Calculated properties

With HSE06 on r²SCAN+rVV10 geometries, we obtain for B1-phase ZnO with Li occupying 8.33% and Y occupying 8.33% of cation sites (cell and ions relaxed to zero stress, single Zn40Li4Y4O48 SQS cell) (remark: this method missed its lab check) a calculated band gap (counting any defect levels) of 3.2 eV.
With HSE06 on r²SCAN+rVV10 geometries, we obtain for wurtzite GaN with 33.3% Gd on the cation sublattice (film orientation (0001), +1% biaxial strain, single quasi-random Ga32Gd16N48 supercell, lowest unconstrained path located for switching 48 formula units) (remark: 4f levels left out) a calculated band gap (at the transition state) of 2.5 eV.
With r2SCAN, we obtain for Pca2_1 HfO2 with 12.5 cat.% La filling consecutive cation layers one by one along the a axis and compensating V_O on 3.12% of O sites (Hf28La4O62 periodic cell, no epitaxial constraint, relaxed lattice) (remark: not checked against measurements) a calculated band gap (counting any defect levels) of 4.2 eV.
Calculations on perovskite-type SrHfO3 co-doped on the Hf sublattice with 1 In and 1 Nb per 8 formula units (minimum-energy configuration among those examined, no residual stress, sp. gr. P-1) with DD-PBE0 on r²SCAN+rVV10 geometries (remark: not checked against measurements) yield a calculated band gap of 4.8 eV.